First-principles data

crystal & system & theory & remark & gas-phase electronic contribution to ΔG‡ at 25 °C [kJ/mol] & implicit solvation contribution to the free energy barrier at 25 °C [kJ/mol] & ΔZPE term of the free-energy barrier ΔG‡ at 25 °C [kJ/mol] & thermal contribution to the activation enthalpy (excluding zero-point energy) at 25 °C [kJ/mol] & −TΔS‡ at 25 °C [kJ/mol] \\
\hline
hydrolytic cleavage of the silicon–oxygen bond of the SiO$_{2}$ model compound Si(OH)$_{3}$-OSi(OH)$_{2}$F facilitated by aqueous H$_{3}$PO$_{4}$ & 3 further explicit waters, etchant at 1 mol/L, associative path & ωB97M-V/SMD//B3LYP-D4 & this method missed its lab check & -46.0 & 46.8 & 2.2 & -5.7 & 69.6 \\